First-principles data

According to r2SCAN+rVV10, a free-standing (110) slab of monoclinic (P21/c) ZrO2 with 8 cation layers (with 1 adsorbed HCl per face in a 39 Å² surface unit cell) (remark: not checked against measurements) has a mean Bader charge of the cations in cation layer 1, counted inward from the surface and averaged over the two faces of 2.62 e, a mean Bader charge of the cations in cation layer 2, counted inward from the surface and averaged over the two faces of 2.68 e, a mean Bader charge of the cations in cation layer 3, counted inward from the surface and averaged over the two faces of 2.67 e and a mean Bader charge of the cations in cation layer 4, counted inward from the surface and averaged over the two faces of 2.67 e.

According to HSE06 on r2SCAN geometries, an O atom (neighbours Ga at 1.83 Å (which has 3 O), Zn at 2.00 Å (4 O), Zn at 2.07 Å (4 O), Ga at 2.13 Å (5 O); 2.98 Å from the defect) at an O vacancy (charge +1; the missing O was bonded to 2 Ga and 1 Zn; nearest metals Ga at 1.7 Å, Ga at 1.7 Å, Zn at 2.2 Å, Zn at 2.7 Å and Zn at 3.6 Å) in amorphous GaZnO_x (Ga/Zn = 1/2) (remark: not checked against measurements; a learned potential made the glass; this form is never the stable one in HSE06) has a Fermi contact coupling A_iso of ¹⁷O of -27.8 MHz, a ¹⁷O HFC tensor principal value of least magnitude of -13.5 MHz, an intermediate-magnitude principal value of the ¹⁷O hyperfine tensor of -13.7 MHz and a ¹⁷O hyperfine tensor eigenvalue of greatest magnitude of -56.2 MHz.